| compound | symmetry | system | functional | result | experiment |
|---|---|---|---|---|---|
| PbRuO3 | Pm-3m, no. 221 | at a pressure of 7.5 GPa | GGA-PBE | volume per atom 12.1 Å³ per atom | - |
| cubic perovskite BaSnO3 | - | +1% [001] uniaxial strain | r²SCAN | density 7.101 g/cc; average nearest-neighbour interatomic distance 2.239 Å; smallest first-neighbour distance of oxygen 2.063 Å; maximum distance from O to its first-shell neighbors 2.088 Å; mean ε_trans -0.231 % | unstrained BaSnO3 (Pm-3m): density = 7.24 g/cm³ |
| AuIn | Fm-3m, no. 225 | - | r²SCAN+rVV10 | volume per atom 22.6 Å³ per atom | - |
| MgSn5O6 | Pm | - | MACE-MPA-0+D3(BJ) (machine-learned potential) | wavenumber of the lowest-lying optical phonon at the Brillouin zone centre (negative if imaginary) -30.91 cm^-1 | - |